Computed values

formula, case, method, remark, "log10 of the net turnover frequency in s⁻¹ at 150 °C, neglecting competing reactions", "log10 of the net turnover frequency in s⁻¹ at 250 °C, neglecting competing reactions", "log10 of the net turnover frequency in s⁻¹ at 350 °C, neglecting competing reactions"
amorphous SiO2 with 4.1 OH/nm², "reaction Ru(tmm)(CO)3 → Ru(tmm)(CO)2* + CO (Ru(tmm)(CO)3 = tricarbonyl(trimethylenemethane)ruthenium) at a full inhibitor layer of CF3COOH (bound by CF3COOH + OH* → C2O2F3* + H2O; 3.4 per nm²), less one molecule per cell,, surface cell area 1.45 nm², p = 10 Pa", transition-state theory on r2SCAN+rVV10, not checked against measurements; an unconfirmed saddle; one patch of a glass that a learned potential made; the slab has a lower form; with estimated vibrations, -17.4, -14.4, -12.3
bare (0001) face of ruthenium, "reaction [C4H7O]* + Ru(PhEt)(Et-chd) → [C4H7O]Ru(PhEt)* + Et-chd (Ru(PhEt)(Et-chd) = (1-ethyl-1,4-cyclohexadiene)(ethylbenzene)ruthenium) at a full inhibitor layer of butanal (bound by butanal → C4H7O* + ½ H2; 3.8 per nm²), less one molecule per cell,, surface cell area 1.57 nm², p = 10 Pa", transition-state theory on r2SCAN+rVV10, "not checked against measurements; a spectator ligand has slipped on or left its metal; from a constrained structure, not a true saddle; with estimated vibrations", -7.9, -6.4, -5.4
non-crystalline Si3N4 with 4.3 surface NH2 and 4.3 surface NH per square nanometer, "reaction [C5H7O2]* + HfI4 → I* + [C5H7O2]HfI3 at a full inhibitor layer of acetylacetone (enol) (bound by Hacac + NH2* → C5H7O2* + NH3; 3.4 per nm²), less one molecule per cell,, surface cell area 1.16 nm², p = 10 Pa", transition-state theory on ωB97M-V//r2SCAN+rVV10, not checked against measurements; its edge-sharing tetrahedra may be unusually reactive; one patch of a glass that a learned potential made; the slab has a lower form; with estimated vibrations, -10.3, -5.9, -3.5